HSE06 ΔSCF on r²SCAN geometries predicts that an O atom (of a hydroxyl; neighbours Zn at 1.99 Å (which has 4 O), Ga at 2.07 Å (5 O), In at 2.22 Å (3 O); H at 0.970 Å; 0.97 Å from the defect) at interstitial H (charge -1; as a hydroxyl; nearest metals Zn at 2.5 Å, Ga at 2.6 Å, In at 2.7 Å, Zn at 2.8 Å and Ga at 3.0 Å) in low-density a-InGaZnO4 (ρ = 5.53 g/cm³) (remark: a learned potential made the glass; the structure isn't a minimum in HSE06; metals trap two of the electrons, and in HSE06 such forms are almost never as stable as charge +1; includes a lasting rearrangement of the glass; without the cell's charged background, about 0.2 eV higher per unit of positive charge) has a XPS chemical shift ΔE_b of the O 1s level relative to its mean in the defect-free film of 2.23 eV.